DFT results

orthorhombic Al5Ag3 (space group No. 38) by DFT (r2SCAN) -> λ 0.399, mean free path le of conduction electrons at 300 K 12.24 nm
orthorhombic Au3Pt (space group No. 47) by DFT (PBEsol) -> λ 0.131, mean free path le of conduction electrons at 300 K 35.96 nm
cubic RuIr3 (space group No. 221) by DFT (r2SCAN) -> λ 0.459, mean free path le of conduction electrons at 300 K 7.665 nm
monoclinic NbW2C2Si (space group No. 8) by DFT (PBEsol) (remark: doubtful) -> λ 1.155, mean free path le of conduction electrons at 300 K 1.379 nm
cubic YAg2Sr (space group No. 225) by DFT (PBEsol) (remark: doubtful: two programs disagree under PBEsol) -> λ 0.431
orthorhombic NbHf3C4 (space group No. 65) by DFT (r2SCAN) -> λ 0.429, mean free path le of conduction electrons at 300 K 9.048 nm
cubic ZnLu (space group No. 221), in the unit cell of ZrZn by DFT (PBEsol) -> λ 0.601, mean free path le of conduction electrons at 300 K 2.627 nm
orthorhombic MoZrTa2P4 (space group No. 25), in the unit cell of Ta2NbMoP4 by DFT (r2SCAN) (remark: doubtful) -> λ 0.112, mean free path le of conduction electrons at 300 K 16.85 nm
VWIrPt (space group Pmmm) by DFT (r2SCAN) -> λ 0.376, mean free path le of conduction electrons at 300 K 9.317 nm
orthorhombic Pd2W (space group No. 71) by DFT (r2SCAN) (remark: doubtful) -> λ 0.437, mean free path le of conduction electrons at 300 K 7.228 nm
monoclinic PtBaSb2 (space group No. 10) by DFT (r2SCAN) -> λ 0.154, mean free path le of conduction electrons at 300 K 22.83 nm
cubic Zn6Ir (space group No. 225) by DFT (r2SCAN) -> λ 0.634, mean free path le of conduction electrons at 300 K 4.860 nm
L12 AlCu3 by DFT (PBEsol) -> λ 0.265, mean free path le of conduction electrons at 300 K 18.65 nm
Ba2TiNbO6 (space group Fm-3m), at 2 GPa by DFT (PBEsol) -> λ 0.175, mean free path le of conduction electrons at 300 K 14.95 nm
orthorhombic AlGaNAs (space group No. 17), (010) biaxial strain, ε = +1% by DFT (PBEsol) (remark: doubtful) -> λ 0.254, mean free path le of conduction electrons at 300 K 10.74 nm
orthorhombic TaHfCN (space group No. 51) by DFT (PBEsol) -> λ 0.487, mean free path le of conduction electrons at 300 K 6.334 nm
orthorhombic Pd2La2Ge (space group No. 71) by DFT (r2SCAN) -> λ 0.265, mean free path le of conduction electrons at 300 K 8.236 nm
cubic PtTi3 (space group No. 223) by DFT (r2SCAN) -> λ 0.754, mean free path le of conduction electrons at 300 K 1.511 nm
cubic PtRh3 (space group No. 221) by DFT (r2SCAN) -> λ 0.446, mean free path le of conduction electrons at 300 K 6.223 nm
beta-Ta2H (space group No. 21) by DFT (r2SCAN) -> λ 0.386, mean free path le of conduction electrons at 300 K 8.999 nm
cubic SnAu7 (space group No. 225), in the unit cell of Pt7Sn by DFT (PBEsol) -> λ 0.292, mean free path le of conduction electrons at 300 K 12.53 nm
orthorhombic Al3La (space group No. 59) by DFT (r2SCAN) -> λ 0.366, mean free path le of conduction electrons at 300 K 8.881 nm
monoclinic TiSiTa2C4 (space group No. 10), in the unit cell of TiAlTa2C4 by DFT (r2SCAN) -> λ 0.757, mean free path le of conduction electrons at 300 K 3.730 nm
VRh2Cu (space group Ama2) by DFT (r2SCAN) -> λ 0.292, mean free path le of conduction electrons at 300 K 5.567 nm